Calculated properties

transition-state theory on optB88-vdW//r2SCAN+rVV10 gives the reaction [C6H13S]* + MoO2Cl2 → Cl* + [C6H13S]MoO2Cl at a full inhibitor layer of hexanethiol (bound by HexSH + OH* → C6H13S* + H2O; 4.5 per nm²) on a-Al$_{2}$O$_{3}$ with a surface OH coverage of 7.2 per nm² (supercell area 1.11 nm², p$_{gas}$ = 10 Pa) (remark: not checked against measurements; from a constrained structure, not a true saddle; one patch of a glass that a learned potential made; the slab has a lower form; with estimated vibrations) a Arrhenius activation energy of the reaction from the adsorbed state (400 °C) of 0.35 eV, a log10 of the rate constant of the reaction from the adsorbed state in s⁻¹ (400 °C) of 10.6, a log10 of the reverse rate constant in s⁻¹ (400 °C) of 11.3 and a log10 of the reaction probability per collision (400 °C) of -4.0.
CCSD(T)//ωB97X-D3(BJ) gives the gas-phase dissociative ionization e⁻ + CH2=CMeCOOMe → CH3C(CH2)C(O)OCH2 + H⁺ + 2 e⁻ (parent molecule: methyl methacrylate) (remark: a structure keeps a stray imaginary mode) a thermochemical threshold energy at 0 K of 17.81 eV.
r2SCAN+rVV10 gives a shorted LaNiO$_{3}$(001)/BaTiO$_{3}$(001)/LaNiO$_{3}$(001) MFM stack (tetragonal P4mm ferroelectric, LaO electrode termination) (17 cation planes thick, ending in TiO2, cubic perovskite LaNiO3 strained to fit the film, abrupt single-domain model, planes counted from the interface that the polarization points away from) (remark: not checked against measurements) a density of states at the Fermi level in cation plane 13 of 0.19 per eV per cation, a density of states at the Fermi level in cation plane 14 of 0.0032 per eV per cation, a density of states at the Fermi level in cation plane 15 of 0.30 per eV per cation, a density of states at the Fermi level in cation plane 16 of 0.0033 per eV per cation and a density of states at the Fermi level in cation plane 17 of 0.21 per eV per cation.
RPBE//r2SCAN+rVV10 gives the reaction H* + H* → H2(g) (recombinative desorption) at two neighbouring atoms of a step's edge (Ge-H and Ge-H) on H-covered Si(001)-2×1 with unrebonded SB steps (4.73 nm² cell) (remark: r2SCAN+rVV10 missed its lab check on barriers; a spin crossing wasn't calculated; a state with two lone dangling bonds may have a lower, spin-polarized form; includes a rearrangement after desorption) an overall barrier (largest rise from any state to a later one, desorption included) of 1.65 eV.